Calculated properties

Compound  Symmetry  System  Method  Result
monoclinic PtUO4  C2/m, #12  temperature: 600, doping: 20  r²SCAN  two-signed Seebeck coefficient at 600 K -459 μV/K; ratio of the best axis's power factor to that of a mix of grains, with holes 1.91
hexagonal PbTe  P63/mmc, #194  temperature: 600, bands: hse06, doping: 20  Boltzmann transport in two models of scattering (r²SCAN's bands fitted to HSE06's, with spin-orbit coupling)  two-signed Seebeck coefficient at 600 K 0 μV/K